We ran r2SCAN+rVV10 on a surface Al atom (bonded to 6 Ni and 2 Al, and to N of the adsorbate; 0.2 Å above the adsorbate-free surface's top heavy atom) beside intact adsorbed pyridine on bare NiAl(110) (coverage 1.08 per nm²) and found that its smallest bond length d(Al–Ni) is 2.51 Å, its Al-Ni bond length (max) is 2.72 Å, its Al–Al bond length is 2.88 Å and its interatomic distance of the Al-N bond (substrate to adsorbate) is 2.08 Å.
We ran DFT (r2SCAN) on an O atom (bonded to 2 In and 2 Zn; 3.89 Å from the defect) at interstitial H (charge -1; as H on metal; nearest metals In at 2.0 Å, In at 2.0 Å, In at 2.5 Å, In at 3.0 Å and Zn at 3.1 Å) in amorphous In-Ga-Zn-O (In:Ga:Zn = 10:1:1) (remark: not checked against measurements; a learned potential made the glass; usually not the lowest form at this charge; without the cell's charged background, about 0.2 eV higher per unit of positive charge; with the core hole its sign may differ) and found that its O 1s binding energy shift without final-state effects, relative to the O average in the defect-free film is 0.20 eV and its O 1s BE shift (initial state only, same atom, defective minus pristine) is 0.02 eV.
When a Ni-on-Ta substitution (NiTa) in tantalum(III) nitride (TaN) [P-6m2] (chemical potentials bounded by the elemental phases or spontaneous vacancy formation, competing compounds not considered) is calculated with DFT (r2SCAN) (remark: not checked against measurements), the Ni impurity formation energy in the Ta-rich limit, referenced to bulk Ni is 3.66 eV and the Ni impurity formation energy in the N-rich limit, referenced to bulk Ni is 1.01 eV.
We ran harmonic transition-state theory on optB88-vdW//rev-vdW-DF2 on CH3CH2CHC* → CH3CHCHC* + H* on the Si-terminated tetragonal WSi2(112) surface (remark: the same calculation in rev-vdW-DF2 missed its lab check on barriers) and found that its log10(kf/s⁻¹) at 200 °C is 9.2, its log10(kf/s⁻¹) at 300 °C is 9.9, its log10(kf/s⁻¹) at 400 °C is 10.4 and its common logarithm of the rate constant of the back reaction in s⁻¹ per site, at 300 °C and unit coverages is 3.8.
We ran ωB97X-D3(BJ) on gaseous Hf(OC6H5)(CH3O)3 and found that its electric dipole magnitude is 1.90 D.
We ran HSE06 on r2SCAN geometries on an O atom (bonded to 2 In, 1 Ga and 1 Zn; to 2 In and 2 Zn without the defect; 2.67 Å from the defect) at interstitial H (charge -1; as H on metal; nearest metals In at 1.9 Å, Zn at 1.9 Å, Zn at 2.5 Å, In at 3.2 Å and In at 3.3 Å) in amorphous InGaZnO4 generated with a cooling rate of 3 K/ps (remark: such values missed their lab check; a learned potential made the glass; usually not the lowest form at this charge; includes a lasting rearrangement of the glass; the sign means little, as η is near 1) and found that its ¹⁷O quadrupole coupling C_Q (eQV_zz/h) is -1.20 MHz.
We ran HSE06-D3(BJ)//r2SCAN+rVV10 on the reaction O-H* + MoO2Br2 → O-MoOBr2(OH)* on SiOCH model surface of methylated a-SiO2 (2.8 Si-CH3/nm², 1.4 OH/nm²) (lateral cell area: 1.45 nm²) (remark: not checked against measurements; one patch of a glass that a learned potential made; the slab may have a lower form) and found that its reaction energy from the separated reactants to the adsorbed products is -0.59 eV.
We ran r2SCAN on r2SCAN+rVV10 geometries on an m-HfO2 (100) slab in vacuum (P21/c, 3 cation layers) (without adsorbed species) (remark: not checked against measurements; it may have no barrier to the lower form; only metastable) and found that its surface formation energy (mean of both faces) is 2.31 J/m², its E_rel (reference: bulk monoclinic P21/c) is 1310.1 meV per cation and its unsigned vacuum potential jump ΔV_vac between opposite faces is 1.14 eV.
We ran DFT (r2SCAN) on an added Al atom (bonded to 4 O at 1.77 to 1.82 Å; 2.8 Å into the monoclinic HfO2(001) from the electrode's outer plane) at Al on Hf's site (2.8 Å into the monoclinic HfO2(001) from the electrode's outer plane) in a stack of monoclinic-phase HfO2(001) capacitor with Ti3AlC(001) electrodes (remark: one small model of the interface; the stack's own moments are left out) and found that its net atomic charge of Al from Bader analysis of the ground state is 2.58 e and its electron gain Δn at the core-hole site (bands within ~1 eV of EF) is 0.04.
When the reaction Si-O + H2 → Si-H + H-O of one molecule with one Si-O bond in carbon-doped oxide (SiCOH) with one CH3 for every three Si (amorphous Si30C10O55H30 model) (minimum over the sampled bonds of this type) is calculated with r2SCAN on r2SCAN+rVV10 geometries (remark: the same calculation in r2SCAN+rVV10 missed its lab check on reaction energies; the glass is a bond-switching model), the reaction energy ΔE referenced to the isolated molecule and the bare glass, negative if favorable is 0.80 eV.
When TaRhTe4 [Pmn21] (relaxed using the r2SCAN functional, a the shortest axis and c the longest) is calculated with DFT-PBEsol (remark: without dispersion, so weakly bound layers or chains may lie too far apart), the ρ₀λ product along a (constant mean free path approximation) is 77.1 ×10⁻¹⁶ Ω m², the ρ₀λ product along b (constant mean free path approximation) is 285 ×10⁻¹⁶ Ω m², the (ρ₀λ)_c, constant mean free path is 243 ×10⁻¹⁶ Ω m² and the constant-mean-free-path ρλ (harmonic mean over the three principal axes) is 146 ×10⁻¹⁶ Ω m².
We ran scalar-relativistic r2SCAN on the isolated neutral Ru–La diatomic system (lowest-lying state found, unrestricted orbitals) and found that its number of excess majority-spin electrons at a distance of 0.9 Å is 1, its number of excess majority-spin electrons at a distance of 1 Å is 1, its number of excess majority-spin electrons at a distance of 1.1 Å is 1, its number of excess majority-spin electrons at a distance of 1.2 Å is 1, its number of excess majority-spin electrons at a distance of 1.3 Å is 1 and its number of excess majority-spin electrons at a distance of 1.4 Å is 1.
We ran rev-vdW-DF2 on r2SCAN+rVV10 geometries on one N2 molecule in amorphous SiBCN containing 8 atomic percent hydrogen (modeled as Si28B24N54C8H10) (at one cell's bottleneck, in a ring of 3 Si, 4 B, 1 C and 6 N atoms, centred 1.4 Å from the nearest atom of the undisturbed glass, closest contact N to H 1.91 Å) (remark: not checked against measurements; the glass is a bond-switching model; for the intact gas, which may also react with the glass) and found that its gas permeation barrier, taken as the maximum insertion energy along the easiest path through the glass with respect to the free gas is 2.08 eV and its Ea for diffusion (highest transition state on the easiest route through the glass vs. the most stable site) is 2.47 eV.
We ran PBE0-D3(BJ)//ωB97X-D3(BJ) on the NiF + OH dissociation channel of the isolated NiF(OH) molecule (remark: not checked against measurements) and found that its BDE(0 K) is 4.15 eV.
When Al-doped rutile TiO2 with 2 Al replacing Ti and 1 O vacancy per 8 formula units (lowest-energy configuration found, (110) film under -1% biaxial strain, space group Cm, ideal rutile axes with a ≤ b) is calculated with DFT (LDA) (remark: not checked against measurements; undoped rutile TiO2 comes out much too soft; includes local shifts around the defects), the average a-axis polar displacement of titanium atoms is 0.041 Å, the avg. Ti polar shift ∥ b is 0.041 Å, the mean polar displacement Δ_Ti along c is 0.037 Å and the ionic polarisation using formal charges is 13.4 μC/cm².
We ran r2SCAN-D4//ωB97X-D3(BJ) on the gas-phase dissociative ionization e⁻ + GaCpMe2 → GaCpMe + CH3⁺ + 2 e⁻ (remark: not checked against measurements) and found that its 0 K thermochemical limit for the reaction is 13.04 eV.
When a free-standing 4.04 nm thick (111) film of nickel disilicide (NiSi2) [Fm-3m] (39 atomic planes, both surfaces ending in Si 0.78 Å above the adjacent Ni plane as cut, current in the [10-1] direction at 300 K, from atomic-sphere projections) is calculated with DFT (r2SCAN), the fraction of the ballistic conductance carried by layer 25 from the top (Si) is 1.3 %, the fraction of the ballistic conductance carried by layer 26 from the top (Ni) is 4.7 %, the fraction of the ballistic conductance carried by layer 27 from the top (Si) is 1.4 %, the fraction of the ballistic conductance carried by layer 28 from the top (Si) is 1.4 %, the fraction of the ballistic conductance carried by layer 29 from the top (Ni) is 5.0 % and the fraction of the ballistic conductance carried by layer 30 from the top (Si) is 1.4 %.
When the reaction Hf(NMe2)4 → C8H23HfN4* + H* (by C-H scission; Hf(NMe2)4 = tetrakis(dimethylamido)hafnium) at a full inhibitor layer of hexamethyldisilazane (bound by SiMe3(NHSiMe3) → Si2C6H18N* + ½ H2; 1.9 per nm²) on bare Ru(0001) (1.57 nm² cell, gas at 10 Pa) is calculated with transition-state theory on rev-vdW-DF2//r2SCAN+rVV10 (remark: not checked against measurements; assumes that the H is carried off; other bonds change too; with estimated vibrations), the log10 of the net turnover frequency in s⁻¹ at 150 °C, neglecting competing reactions is -8.9, the log10 of the net turnover frequency in s⁻¹ at 250 °C, neglecting competing reactions is -8.5 and the log10 of the net turnover frequency in s⁻¹ at 350 °C, neglecting competing reactions is -8.2.
When the gas-phase reaction SnF4(NHMe2) → SnF4 + HNMe2 is calculated with a collision-limit estimate on ωB97M-V//PBE0-D3(BJ) (remark: not checked against measurements), the log10 of the upper-bound first-order rate constant (s⁻¹) in the high-pressure limit at 200 °C is 3.0, the log10 of the upper-bound first-order rate constant (s⁻¹) in the high-pressure limit at 300 °C is 5.7 and the log10 of the upper-bound first-order rate constant (s⁻¹) in the high-pressure limit at 400 °C is 7.5.
We ran LAK on a stack of monoclinic HfO2(010) between TiN(001) electrodes (interface no. 2) (remark: one small model of the interface; the same calculation in HSE06 failed its lab check) and found that its electron barrier height ΦB,n at the electrode/oxide interface is 0.89 eV.
When the reaction SiI2OH* → SiI2* + OH* on Si-terminated Mo3Si(110) is calculated with RPBE//rev-vdW-DF2 (remark: not checked against measurements), the ΔE_rxn (species adsorbed separately) is 0.45 eV.
When gaseous Ir(PH3) (name: (phosphine)iridium) is calculated with PBE0-D3(BJ)//ωB97X-D3(BJ) (remark: not checked against measurements), the vertical ionization energy is 7.42 eV, the adiabatic IP is 7.32 eV and the electron affinity (vertical) is 0.58 eV.
When an inhibitor layer of benzotriazole (bound by benzotriazole + OH* → C6H4N3* + H2O) on amorphous Al2O3 with 7.2 OH per nm² (1.11 nm² cell) is calculated with ωB97M-V//r2SCAN+rVV10 (remark: r2SCAN+rVV10 missed its lab check on layers' densities and losses; one patch of a glass that a learned potential made; the slab has a lower form), the stepwise reaction energy per added molecule for a coverage increase from 0 to 0.9 molecules/nm² is -0.70 eV, the stepwise reaction energy per added molecule for a coverage increase from 0.9 to 1.8 molecules/nm² is -0.43 eV, the stepwise reaction energy per added molecule for a coverage increase from 1.8 to 2.7 molecules/nm² is -0.74 eV, the stepwise reaction energy per added molecule for a coverage increase from 2.7 to 3.6 molecules/nm² is -0.28 eV and the stepwise reaction energy per added molecule for a coverage increase from 3.6 to 4.5 molecules/nm² is 0.62 eV.
When P-doped Ge (Fd-3m, 3.4×10²⁰ cm⁻³, 0.781 at.% substitutional P) (neutral dopants arranged periodically, fixed undoped r2SCAN cell, without spin-orbit interaction, Ec evaluated at L) is calculated with TASK on r2SCAN geometries (remark: the same calculation in HSE06 missed its lab check; the Fermi level is uncertain; the sampled k-points may miss some valleys), the Fermi level with the valence band maximum set to zero is 1.032 eV and the shift of the absorption edge to higher energy is 0.347 eV.